compound, symmetry, method, remark, net moment [μB per atom]
Gd2PdPt3Ge4, P-4m2, r2SCAN, -, 0.00
tetragonal pentamolybdenum trisilicide, I4/mcm, PBE, -, 0.00
yellow-phase rubidium lead iodide, -, PBE, -, 0.00
FeSbO3, Pcca, r2SCAN, -, 0.00
RuReCl7, C2, r²SCAN+rVV10, -, 0.00
LaSiTe3, P2_1/c, r²SCAN+rVV10, -, 0.00
LuFe2SiC, Cmcm, r2SCAN, -, 0.00
Co5O8, Cmc2_1, r²SCAN+U, -, 0.00
Ba2SbAs, P2_12_12_1, r²SCAN+rVV10, -, 0.00
Ti2Pt6Al7, R-3, r2SCAN, -, 0.00
cubic Rb3Bi, Fm-3m, r²SCAN+rVV10, -, 0.00
Ba2GdCu3O6, P4/mmm, r2SCAN, -, 0.00
CeNb2O6, Cmmm, r2SCAN, the magnetic order is undecided, 0.04
LiRhTl2, Fm-3m, r2SCAN, -, 0.00
HfIr2, Pnma, r2SCAN, -, 0.00
Pd2ThO6, P-31m, r²SCAN+rVV10, -, 0.00